Simulation summary

At the r2SCAN on HSE06 geometries level, C on Si's site next to In on Si's site in diamond cubic Si [Fd-3m] (charge 0, spin 1/2, about Cs symmetry, nucleus: Si with 4 Si at 2.36 Å, 3.78 Å from the atom with the most spin, mean of 2 alike, the higher in isotropic coupling's size of 2 such) (remark: the cell is far too small for this state) shows a Voronoi spin population of the atom of 0.020 electrons.
According to DD-PBE0 on HSE06 geometries, Sc on Si's site next to vanadium (V, which isn't a vacancy) on Si's site in 4H-SiC [P63mc] (4H polytype, charge +1, spin 1/2, on the quasi-cubic site of Si and the quasi-cubic site of Si, about C1 symmetry, nucleus: V with 4 C at 1.83 to 1.93 Å, part of the defect, 5.13 Å from the atom with the most spin) has a Voronoi spin population of the atom of -0.005 electrons.
At the r2SCAN on HSE06 geometries level, In on Hf's site next to Sn on Hf's site in monoclinic HfO2 [P21/c] (charge 0, spin 1/2, about C1 symmetry, nucleus: Hf with 7 O at 2.04 to 2.22 Å, 2.22 Å from the atom with the most spin) (remark: a lower, rearranged state exists) shows a Voronoi spin population of the atom of -0.012 electrons.
According to PBEsol on HSE06 geometries, a pair made of substitutional hafnium on the silicon site and substitutional tin on the silicon site (HfSi–SnSi) in alpha-quartz silica (charge -1, spin 1/2, about C1 symmetry, nucleus: Si with 4 O at 1.59 to 1.64 Å, 3.03 Å from the atom with the most spin) (remark: a lower, rearranged state exists) has a Voronoi spin population of the atom of 0.005 electrons.
According to DD-PBE0 on HSE06 geometries, a pair made of substitutional calcium on the yttrium site and substitutional nitrogen on the oxygen site (CaY–NO) in cubic yttria (charge +2, spin 1, on the Y site with 6 O at a mean 2.28 Å, about C1 symmetry, nucleus: Y with 5 O at 2.13 to 2.28 Å and 1 N at 2.67 Å, 2.67 Å from the atom with the most spin) has a Voronoi spin population of the atom of 0.013 electrons.
According to PBEsol on HSE06 geometries, a pair made of substitutional lithium on the aluminum site and substitutional sulfur on the nitrogen site (LiAl–SN) in aluminum nitride (AlN) (charge +1, spin 1, about Cs symmetry, nucleus: S with 3 Al at 2.22 to 2.25 Å and 1 Li at 2.27 Å, part of the defect, 3.03 Å from the atom with the most spin) has a Voronoi spin population of the atom of 0.163 electrons.
According to DD-PBE0 on HSE06 geometries, vanadium (V, which isn't a vacancy) on Hf's site in HfSiO4 [I41/amd] (charge 0, spin 1/2, about D2d symmetry, nucleus: Si with 4 O at 1.63 Å, 3.55 Å from the atom with the most spin, mean of 4 alike) has a Voronoi spin population of the atom of 0.001 electrons.
At the PBEsol on HSE06 geometries level, a pair made of substitutional silicon on the aluminum site and substitutional yttrium on the aluminum site (SiAl–YAl) in alpha-aluminum oxide [R-3c] (charge 0, spin 1/2, about C3 symmetry, nucleus: Y with 6 O at 2.14 to 2.17 Å, part of the defect, 2.78 Å from the atom with the most spin) (remark: this charge is never the stable one) shows a Voronoi spin population of the atom of 0.065 electrons.
At the PBEsol on HSE06 geometries level, W on Ga's site in zinc-blende GaAs [F-43m] (charge 0, spin 1/2, about D2d symmetry, nucleus: Ga with 4 As at 2.45 to 2.47 Å, 4.02 Å from the atom with the most spin, mean of 8 alike) (remark: the ground state is unsure) shows a Voronoi spin population of the atom of 0.005 electrons.
At the r2SCAN on HSE06 geometries level, substitutional nickel on the tin site (NiSn) in rutile tin dioxide [P4_2/mnm] (charge -1, spin 3/2, about D2h symmetry, nucleus: Sn with 6 O at 2.05 to 2.09 Å, 3.67 Å from the atom with the most spin, mean of 4 alike) (remark: the ground state is unsure) shows a Voronoi spin population of the atom of 0.001 electrons.
According to DD-PBE0 on HSE06 geometries, Re on Si's site in β-Si3N4 [P63/m] (charge 0, spin 1/2, about Cs symmetry, nucleus: Re with 5 N at 1.89 to 2.58 Å, part of the defect and with the most spin) has a Voronoi spin population of the atom of 0.709 electrons.
At the r2SCAN on HSE06 geometries level, a copper substitutional (CuGe) in germanium (Ge) (at the measured lattice, charge 0, spin 1/2, about Cs symmetry, nucleus: Ge with 4 Ge at 2.45 to 2.47 Å, 6.12 Å from the atom with the most spin, mean of 4 alike) (remark: probably depends on the cell's size; sensitive to the k-mesh) shows a Voronoi spin population of the atom of 0.016 electrons.
At the DD-PBE0 on HSE06 geometries level, a pair made of substitutional magnesium on the indium site and phosphorus on the indium site (MgIn–PIn) in indium phosphide (InP) (charge 0, spin 1/2, about C1 symmetry, nucleus: In with 4 P at 2.54 to 2.61 Å, 6.46 Å from the atom with the most spin) shows a Voronoi spin population of the atom of 0.020 electrons.
According to PBEsol on HSE06 geometries, Ti on Ga's site in zinc-blende GaP [F-43m] (charge 0, spin 1/2, about D2 symmetry, nucleus: P with 4 Ga at 2.36 Å, 5.96 Å from the atom with the most spin, mean of 4 alike) (remark: another electronic state than HSE06's) has a Voronoi spin population of the atom of 0.002 electrons.
According to r2SCAN on HSE06 geometries, substitutional yttrium on the hafnium site (YHf) in ordered Hf0.5Zr0.5O2 [Pc] (polar orthorhombic phase, Hf and Zr in alternate (001) planes, charge 0, spin 1/2, about C1 symmetry, nucleus: Hf with 7 O at 2.02 to 2.22 Å, 2.21 Å from the atom with the most spin) (remark: a lower, rearranged state exists; the defect's images may have set the spin's place) has a Voronoi spin population of the atom of -0.015 electrons.
According to r2SCAN on HSE06 geometries, a pair made of substitutional fluorine on the oxygen site and substitutional fluorine on the oxygen site (FO–FO) in rutile (titanium dioxide) (charge +1, spin 1/2, about C1 symmetry, nucleus: Ti with 6 O at 1.86 to 2.03 Å, 2.87 Å from the atom with the most spin) (remark: this charge is never the stable one) has a Voronoi spin population of the atom of 0.110 electrons.
According to r2SCAN on HSE06 geometries, a lithium substitutional (LiC) in cubic carbon (C) [Fd-3m] (charge +1, spin 1, about C3v symmetry, nucleus: C with 4 C at 1.54 to 1.55 Å, 2.36 Å from the atom with the most spin, mean of 3 alike) (remark: may be spin-contaminated) has a Voronoi spin population of the atom of 0.041 electrons.
According to PBEsol on HSE06 geometries, substitutional titanium on the lanthanum site (TiLa) in A-type lanthana (charge 0, spin 1/2, about Cs symmetry, nucleus: La with 7 O at 2.37 to 2.79 Å, 3.95 Å from the atom with the most spin, mean of 2 alike) has a Voronoi spin population of the atom of 0.010 electrons.